First-principles data

La₂GeCl₂ in R-3m, #166 | r²SCAN+rVV10 | density: 4.57 g/cm³ | energy above competing phases: 18 meV/atom | cohesive energy: 5.03 eV/atom
Fe₃V₂O₈ in P1, #1 | r²SCAN+U | density: 4.99 g/cm³ | energy above competing phases: 61 meV/atom
SrO in P63/mmc | r2SCAN | density: 5.04 g/cm³ | energy above competing phases: 48 meV/atom | cohesive energy: 5.25 eV/atom [observed: SrO (Fm-3m): cohesive energy = 5.2 eV per atom (atomization enthalpy at 298 K, from measured heats, thermochemical cycle); SrO (rock salt, Fm-3m): density = 4.99 g/cm³ (300 K, X-ray density)]
Ba₃ScSe₄Cl in I4/mcm, #140 | PBE | density: 4.72 g/cm³ | cohesive energy: 4.45 eV/atom
Cs2SrSn4 in I4/mcm | PBE | density: 4.54 g/cm³ | energy above competing phases: 61 meV/atom | cohesive energy: 2.60 eV/atom | states at Fermi level: 0.13 per eV per atom
LiFeP in P4/nmm | r²SCAN+rVV10 | density: 3.76 g/cm³ | energy above competing phases: -12 meV/atom | cohesive energy: 3.95 eV/atom | states at Fermi level: 0.11 per eV per atom
Sc₄MnSi₄ in C2/m, #12 | PBE | density: 3.68 g/cm³ | energy above competing phases: 4 meV/atom | cohesive energy: 5.05 eV/atom | states at Fermi level: 0.57 per eV per atom
K₂LiAsS₄ in I-42m, #121 | r²SCAN+rVV10 | density: 2.57 g/cm³ | energy above competing phases: 12 meV/atom | cohesive energy: 3.38 eV/atom
Gd₂Fe₆Be₁₁ in R-3m, #166 | r2SCAN | density: 5.79 g/cm³ | energy above competing phases: 177 meV/atom | cohesive energy: 4.12 eV/atom | states at Fermi level: 0.48 per eV per atom
LiHCO₃·H₂O in P1, #1 | r2SCAN | density: 1.88 g/cm³ | energy above competing phases: 16 meV/atom | cohesive energy: 4.48 eV/atom
Cs₂Co₂O₅ in R-3m, #166 | r²SCAN+rVV10 | density: 4.67 g/cm³ | energy above competing phases: 118 meV/atom | cohesive energy: 4.21 eV/atom
La₂Ni₃O₉ in R-3m, #166 | r²SCAN+U | density: 5.81 g/cm³ | energy above competing phases: 198 meV/atom
Cs3BP2 in Immm | PBE | density: 3.34 g/cm³ | energy above competing phases: 12 meV/atom | cohesive energy: 2.97 eV/atom [observed: Cs3BP2 (monoclinic): density = 3.548 g/cm³ (single crystal, X-ray density)]
TlCrSe₂ in P6₃/mmc, #194 | r2SCAN | density: 7.32 g/cm³ | cohesive energy: 3.38 eV/atom | states at Fermi level: 0.078 per eV per atom
Bi₂O₂S in Pnnm, #58 | rev-vdW-DF2 | density: 8.95 g/cm³ | energy above competing phases: -36 meV/atom
PdAsP in P2₁3, #198 | r2SCAN | density: 6.92 g/cm³ | energy above competing phases: 47 meV/atom | cohesive energy: 3.83 eV/atom | states at Fermi level: 0.05 per eV per atom
FeSi-type RuSi | r²SCAN+rVV10 | density: 8.29 g/cm³ | energy above competing phases: -77 meV/atom | cohesive energy: 6.42 eV/atom [observed: density = 8.3 g/cm³ (cubic, T^4)]
HfGa4 in I4/mmm | PBE | density: 8.50 g/cm³ | cohesive energy: 3.67 eV/atom | states at Fermi level: 0.32 per eV per atom
LiNp₃Sb₅ in P6₃/mcm, #193 | r²SCAN+rVV10 | density: 9.68 g/cm³ | energy above competing phases: 73 meV/atom | cohesive energy: 4.07 eV/atom | states at Fermi level: 0.74 per eV per atom
CsRb₂TlSe₂ in P2₁/m, #11 | r²SCAN+rVV10 | density: 5.04 g/cm³ | cohesive energy: 2.79 eV/atom
RhI₃ in C2/m, #12 | r²SCAN+rVV10 | density: 6.17 g/cm³ | energy above competing phases: -236 meV/atom | cohesive energy: 2.90 eV/atom [observed: density = 6.4 g/cm³ (monoclinic, 298 K)]
K2NiF4-type Pr₂NiO₄ | r²SCAN+U | density: 7.28 g/cm³ | energy above competing phases: 22 meV/atom
LaBeO in Cmcm | vdW-DF3-opt2 | density: 6.01 g/cm³ | states at Fermi level: 0.363 per eV per atom
Mn₃Co₃BP₂ in P-62m, #189 | r2SCAN | density: 7.15 g/cm³ | energy above competing phases: 48 meV/atom | cohesive energy: 4.60 eV/atom | states at Fermi level: 0.40 per eV per atom